First-principles data

At the r2SCAN meta-GGA level, a Zn atom (bonded to 5 O; 3.82 Å from the defect) at interstitial H (charge -1; as H on metal; nearest metals Zn at 1.5 Å, Zn at 1.9 Å, Zn at 2.3 Å, In at 2.7 Å and Zn at 3.3 Å) in amorphous In-Ga-Zn-O (In:Ga:Zn = 2:1:2) (remark: not checked against measurements; a learned potential made the glass; usually not the lowest form at this charge; includes a lasting rearrangement of the glass; without the cell's charged background, about 0.2 eV higher per unit of positive charge; with the core hole its sign may differ) shows an initial-state Zn 1s binding-energy shift (relative to its element's mean in the defect-free film) of -0.06 eV and an initial-state Zn 1s binding-energy shift (relative to the same atom without the defect) of 0.24 eV. According to r2SCAN meta-GGA, an O atom (bonded to 2 In and 2 Ga; to 2 In and 1 Ga without the defect; 1.76 Å from the defect) at interstitial H (charge -1; as a hydroxyl; nearest metals In at 2.5 Å, In at 2.6 Å, In at 2.6 Å, Ga at 2.9 Å and In at 3.0 Å) in amorphous In-Ga-Zn-O (In:Ga:Zn = 1:2:1) (remark: such values missed their lab check; a learned potential made the glass; it may ionize in a larger cell; metals trap two of the electrons, and in HSE06 such forms are almost never as stable as charge +1; includes a lasting rearrangement of the glass; the sign means little, as η is near 1) has a quadrupole coupling C_Q of ¹⁷O of 2.02 MHz and a field-gradient asymmetry η of 0.96. At the r2SCAN+rVV10 level, the reaction TiCl4 → TiCl3* + Cl* at a full inhibitor layer of butanethiol (bound by BuSH → C4H9S* + ½ H2; 5.7 per nm²), less one molecule per cell, on bare (0001) face of ruthenium (1.57 nm² cell) (remark: not checked against measurements; the inhibitors move aside, over an unknown barrier; the top may be a constrained point on the way into the layer) shows a transition-state energy (relative to the separated reactants) of -0.10 eV and a shift of the transition-state energy by the inhibitor (inhibited less uninhibited surface, each at its best site) of 3.23 eV. According to r2SCAN meta-GGA, polar orthorhombic (Pca21) ZrO2 with Ti on 6.25% of the cation sites (clamped to the polar phase's (001) plane at -1% biaxial strain, in its own lowest orientation, one quasi-random Zr30Ti2O64 cell) (remark: not checked against measurements) has a theoretical band gap (counting any defect levels) of 3.42 eV. According to r2SCAN meta-GGA, a Zn atom (bonded to 4 O; 2.95 Å from the defect) at interstitial H (charge -1; as H on metal; nearest metals In at 1.9 Å, In at 1.9 Å, Ga at 2.7 Å, Zn at 3.0 Å and Zn at 3.0 Å) in amorphous In-Ga-Zn-O (In:Ga:Zn = 3:1:1) (remark: not checked against measurements; a learned potential made the glass; usually not the lowest form at this charge; includes a lasting rearrangement of the glass; without the cell's charged background, about 0.2 eV higher per unit of positive charge; with the core hole its sign may differ) has an initial-state Zn 1s binding-energy shift (relative to its element's mean in the defect-free film) of -0.08 eV and an initial-state Zn 1s binding-energy shift (relative to the same atom without the defect) of -0.45 eV. According to scalar-relativistic MP2, a two-atom system of uncharged Mo and Hf in free space (lowest electronic state found, relative to the separate atoms) (remark: not checked against measurements; lacks spin-orbit coupling, which matters here; far from CCSD(T), as second order isn't enough) has an interaction energy (1.4 Å apart) of 21.70 eV, an interaction energy (1.5 Å apart) of 9.970 eV, an interaction energy (1.6 Å apart) of 2.930 eV and an interaction energy (2 Å apart) of -4.043 eV. At the HSE06 hybrid DFT level, a technetium-for-hafnium substitution in m-HfO<sub>2</sub> (spin-polarized, total moment 1 μB at charge state -4 and 0 μB at charge state -5) (remark: one charge is never the lowest (negative U)) shows a transition level above valence band (-4/-5) of 5.09 eV and a transition level below conduction band (-4/-5) of 0.63 eV. At the HSE06 on r2SCAN geometries level, an O atom (bonded to 1 In and 3 Zn at 2.05 to 2.07 Å) in low-density amorphous InGaZnO₄ (5.24 g/cm³) (defect-free, quenched sample 1) (remark: such values missed their lab check; a learned potential made the glass) shows a quadrupole coupling C_Q of ¹⁷O of 2.76 MHz. According to ωB97M-V/SMD//B3LYP-D4, H₃PO₄-induced splitting of Sn(OH)₃-OSn(OH)₃ (SnO₂ model cluster) at its Sn–O bond under aqueous conditions (3 further explicit waters, etchant at 1 mol/L, a path on which the metal first binds the new group) (remark: this method missed its lab check; in ωB97M-V/SMD it lies below a neighboring minimum, so is no barrier from that side; includes the metal's uptake of water; the metal may hold too few waters; forms with a further bridge, which can be much lower, were left out) has a Gibbs energy of the second transition state relative to the separated reactants (2 H transfers, 25 °C) of -46.7 kJ/mol and a Gibbs energy of the third transition state relative to the separated reactants (Sn-O breaks, 25 °C) of -54.6 kJ/mol. At the r2SCAN+rVV10 level, the reaction H2S(g) → SH* + H* (dissociative adsorption; SH goes to the In atom and H to the P atom) at two top atoms that surface each other across a trough (bare In and bare P) on bare InP (110) surface (1.47 nm² cell) shows a zero-point correction to the activation barrier (from the adsorbed state) of -0.09 eV, a zero-point correction to the transition-state energy (relative to the separated reactants) of -0.03 eV, a zero-point correction to the adsorption energy before reaction of 0.06 eV and a zero-point correction to the reaction energy (from the separated reactants to the product) of 0.05 eV. According to transition-state theory on rev-vdW-DF2//r2SCAN+rVV10, methoxo(methyl)bis(methylcyclopentadienyl)hafnium adsorbed on a full inhibitor layer of trimethoxy(propyl)silane (bound by Si(nPr)(OMe)3 → SiC5H13O2* + CH2O* + ½ H2; 2.0 per nm²) on bare (110) face of tungsten (1.48 nm² cell) (remark: not checked against measurements; with estimated vibrations) has a Arrhenius activation energy of molecular desorption (250 °C) of 0.90 eV, a log10 of the rate constant of molecular desorption in s⁻¹ (150 °C) of 8.0, a log10 of the rate constant of molecular desorption in s⁻¹ (250 °C) of 10.1 and a log10 of the rate constant of molecular desorption in s⁻¹ (350 °C) of 11.5. According to r2SCAN+rVV10, an N atom (in C12H33HfN4; bonded to 2 C and Hf, and to Zr of the surface) of reacted Hf(NEtMe)4 (turned into C12H33HfN4 (with H from the slab, on O and Zr)) on hydroxylated monoclinic ZrO₂(1̄11) surface (4.5 bridging OH/nm²) (coverage 0.75 per nm²) (remark: other products may be lower) has a shortest bond length N-C of 1.47 Å, a longest bond length N-C of 1.48 Å, a bond length N-Hf of 2.27 Å, a bond length N-Zr (to the surface) of 2.37 Å and a height above the adsorbate-free surface's top heavy atom of 0.9 Å. According to r2SCAN meta-GGA, an interstitial In impurity in hydrogenated silicon carbonitride dielectric (amorphous SiCN:H, [H] = 39 at.%) (mean over cells' lowest sites) (remark: not checked against measurements; the glass is a bond-switching model; charge or spin leaves the guest in some cells; inside a band) has a transition level above valence band (+3/+2) of -0.65 eV and a transition level above valence band (+2/+1) of -0.56 eV. According to r2SCAN meta-GGA, the complex formed by an interstitial H atom and a N vacancy defect (Hᵢ–Vac_N) in wurtzite AlN in P6₃mc (charge +2, C3v symmetry) (remark: the H fills the vacancy) has a mean distance from H to 3 Al neighbours (for the defect's H) of 2.009 Å and a net spin moment of 0 μB. At the rev-vdW-DF2//r2SCAN+rVV10 level, the reaction O-H* + AlMe2(OiPr) → O-AlMe(OiPr)* + CH4 (first ligand exchange) on amorphous SiO₂ surface with an OH density of 4.1 nm⁻² (1.45 nm² cell) (remark: r2SCAN+rVV10 missed its lab check on barriers; one patch of a glass that a learned potential made; the reference surface relaxed to a lower form) shows an activation barrier (from the adsorbed state) of 0.62 eV, a transition-state energy (relative to the separated reactants) of -1.00 eV and a reverse barrier (from the adsorbed products) of 1.17 eV. At the r2SCAN + T-matrix and Boltzmann transport level, an interstitial Si atom (Siᵢ) in zincblende BAs (charge +2, no free-carrier scattering, 1e20 defects/cm³) (remark: this method missed its lab check on dopants that give free carriers) shows a mean phonon-defect scattering rate (1.5 THz) of 0.27 ns⁻¹, a mean phonon-defect scattering rate (2 THz) of 0.94 ns⁻¹, a mean phonon-defect scattering rate (3 THz) of 7.7 ns⁻¹, a mean phonon-defect scattering rate (4 THz) of 82 ns⁻¹, a mean phonon-defect scattering rate (6 THz) of 120 ns⁻¹ and a mean phonon-defect scattering rate (8 THz) of 88 ns⁻¹. According to ωB97M-V//ωB97X-D3(BJ), the gas-phase dissociative electron attachment e⁻ + CoCl2(OMe2) → CoCl2⁻ + Me2O (remark: not checked against measurements) has a thermochemical threshold energy at 0 K of -1.66 eV. At the r2SCAN+rVV10 level, TiO₂ (brookite, 1 Ce in place of Ti per 8 f.u. cell) (stress-free, space group P1) (remark: not checked against measurements; the brookite cell's phonons weren't tested) shows a shortest lattice constant of 5.188 Å, a middle lattice constant of 5.516 Å, a longest lattice constant of 9.458 Å, a volume per formula unit of 33.82 Å³ and a largest displacement from an ideal site of 0.43 Å. At the HSE06 hybrid DFT level, interstitial Ru in 2H-WS2 in P63/mmc (with the pure elements as reservoirs) (remark: a lower state may be missing; a hybrid suits this metal reservoir poorly; not checked against measurements) shows a formation energy with Fermi level at valence band top (charge -2) of 5.40 eV. According to RPBE//rev-vdW-DF2, BHOH* dissociation into BH* and OH* on Mo(321) has an activation barrier from the adsorbed reactant of 0.45 eV. According to RPBE, Mo on the Si site at the (114)[11̄0] symmetric tilt grain boundary in C11b MoSi₂ (one antisite atom per 0.81 nm²) (remark: not checked against measurements; the fracture surfaces are metastable) has a Rice-Wang change in the work of separation per antisite atom (negative if embrittling) (antisite atom at its most stable site on either fracture surface) of 0.61 eV. At the scalar-relativistic ωB97M-V level, a two-atom system of uncharged As and Y in free space (lowest electronic state found, relative to the separate atoms) (remark: not checked against measurements) shows an interaction energy (0.7 Å apart) of 626.9 eV, an interaction energy (0.8 Å apart) of 380.2 eV, an interaction energy (0.9 Å apart) of 243.3 eV, an interaction energy (1 Å apart) of 160.1 eV, an interaction energy (1.1 Å apart) of 106.5 eV and an interaction energy (1.2 Å apart) of 70.81 eV. At the B2GP-PLYP-D3(BJ)//ωB97X-D3(BJ) level, gaseous NO (name: nitric oxide) (remark: not checked against measurements) shows a vertical ionization energy of 9.69 eV, an adiabatic ionization energy of 9.34 eV and an anion vertical detachment energy of 0.57 eV. At the ωB97M-V//ωB97X-D3(BJ) level, dissociative electron ionisation of an isolated MoOCl molecule giving neutral MoO, Cl⁺ and 2 outgoing electrons (remark: not checked against measurements) shows a thermochemical threshold energy at 0 K of 17.72 eV.